ordered In0.25Ga0.75P0.75Sb0.25 in P3m1, #156; HSE; average volume per atom 24 Å3/atom
Ca2Zn3 in P-3m1, #164; HSE (remark: doubtful: it includes the strain energy of another functional's geometry); heat of formation -0.1 eV atom⁻¹
Ti3Mg2 in R-3m, #166; EAM (force field) (remark: without LO-TO splitting); top zone-centre optical mode 319 1/cm
TiWGe in P4/nmm; r2SCAN+SOC; average volume per atom 15 Å3/atom
AlPOTe3 in P1, #1; GGA-PBEsol; average volume per atom 28 Å3/atom
MgGa2Se2STe in P1, #1; r²SCAN; ε_∞ (isotropic average) 6.039; directionally averaged long-wavelength refractive index 2.458
V4S3O3 in C2; DFT-LDA; computed E_g 0.0 eV
S in P3221, #154, under +2.4% shear between [1-100] and [11-20]; PBEsol0; computed E_g 4.0 eV [experimental value: unstrained S (orthorhombic, Fddd): band gap = 2.6 eV]
CsBaSb in P4/nmm, #129; GGA-PBEsol; average volume per atom 52 Å3/atom
SrCa2Al2As4 in C2/m, #12; HISS; computed E_g 1.2 eV
Ti4Ni4In2BiSb in I-4, -0.5% biaxial strain in the (001) plane; GGA-PBEsol; strain energy 0.684 meV per atom; mean biaxial stress (tension positive) -1.286 GPa
CdSn2IBr5 in Cm, #8; rVV10; density ρ 4.756 g/cc; average nearest-neighbor distance ⟨d_NN⟩ 2.947 Å; lattice constant a 14.69 Å; b 4.281 Å; unit cell dimension c 9.860 Å; conventional-cell β 99.25 deg